| formula | symmetry | functional | result |
|---|---|---|---|
| orthorhombic La2Cu2Ge3 | Cmcm, no. 63 | r2SCAN | plasma frequency ωp 2.36 eV; Fermi-surface rms average of vF 4.69 ×10⁵ m/s; interconnect figure of merit ρλ 44.3 ×10⁻¹⁶ Ω m²; minimum unscreened plasma frequency 1.40 eV; maximum plasma frequency 2.72 eV; best-axis ρλ 33.5 ×10⁻¹⁶ Ω m² |
| La3Pd4Ge4 | Immm | r2SCAN | ρ × λ (worst axis) 32.2 ×10⁻¹⁶ Ω m² |
| cubic YPt7 | Fm-3m, no. 225 | r2SCAN | interband contribution to ε2 at 0.5 eV 181; interband contribution to ε2 at 0.75 eV 78; interband contribution to ε2 at 1 eV 39; interband contribution to ε2 at 1.25 eV 27; interband contribution to ε2 at 1.5 eV 21; interband contribution to ε2 at 2 eV 13 |
| orthorhombic In5Sb | Cmmm, no. 65 | r2SCAN | average Bader charge of In 0.08 e; average Bader charge of Sb -0.38 e |
| Ba2CeTcO6 | Fm-3m | r2SCAN | mean combined spin moment of each Tc atom and the polarization it induces 2.94 μ_B |
| TaRu2Pt | P4/mmm | r2SCAN | Ta 5d PDOS per atom integrated over occupied states 3.8; barycentre of the filled part of the Ta 5d band referenced to the Fermi energy -3.13 eV; Ru 4d PDOS per atom integrated over occupied states 7.3; barycentre of the filled part of the Ru 4d band referenced to the Fermi energy -2.58 eV; Pt 5d PDOS per atom integrated over occupied states 8.7; barycentre of the filled part of the Pt 5d band referenced to the Fermi energy -4.25 eV |
| orthorhombic Ti2Ni3Pt3 | Pmmm, no. 47 | r2SCAN | minimum nickel–platinum bond distance d_min 2.60 Å; minimum titanium–nickel bond distance d_min 2.60 Å |
| monoclinic Sb2Te2O7 | C2/m, no. 12 | r2SCAN+rVV10 | DOS effective mass md* of the conduction band 2.3 m_e; effective density of states for electrons at T = 300 K 9e+19 per cm³; energy difference between the first and second conduction bands 0.01 eV; effective mass of a hole (m*h) 1.5 m_e; valence-band density-of-states effective mass 3.5 m_e; effective density of states at the valence band edge at 300 K 1.7e+20 per cm³ |
| monoclinic SrSnGeO5 | C2/c, no. 15 | r2SCAN shifted to the HSE06 gap | zero-frequency electronic refractive index 1.80; high-frequency dielectric constant ε∞ 3.26; optical constant n at 589 nm 1.83; long-wavelength Δn 0.037; birefringence at 589 nm 0.038; reciprocal dispersive power 44 |
| Y2TiPt4Si3 | P-4m2 | r2SCAN | ρ × λ (worst axis) 54.8 ×10⁻¹⁶ Ω m² |
| tetragonal CaOs2P2 | I4/mmm, no. 139 | r2SCAN | average Bader charge of Ca 1.41 e; average Bader charge of Os -0.37 e; average Bader charge of P -0.34 e |
| orthorhombic Ca4PdSn8 | Pmm2, no. 25 | r2SCAN | Fermi-level density of states 0.50 per eV per atom |
| Ti4GaSb | P4/mcc | r2SCAN | avg. Bader vol. (Ti) 14.7 Å^3; avg. Bader vol. (Ga) 22.3 Å^3; avg. Bader vol. (Sb) 26.4 Å^3 |
| tetragonal CoPO4 | I-4, no. 82 | r2SCAN+U | average Bader charge of Co 1.79 e; average Bader charge of P 3.89 e; average Bader charge of O -1.42 e |
| triclinic Pb7Fe7F34 | P-1, no. 2 | r2SCAN+U | E_VBM − E_VBM(opposite spin) 2.00 eV; absolute difference between majority- and minority-spin CBM energies 0.04 eV |
| monoclinic CoRh2Se6 | C2/m, no. 12 | r2SCAN | enthalpy of formation -0.43 eV per atom |